Simulation summary

Formula  Space group  System  Theory  Share of the ballistic conductance (on the undercoordinated atoms) [%]
tungsten  Im-3m  isolated [111] nanowire with a diameter of 0.94 nm, made, 12 atoms/cell, 300 K, I ∥ wire axis, site-projected within atomic spheres  DFT-r2SCAN  91.0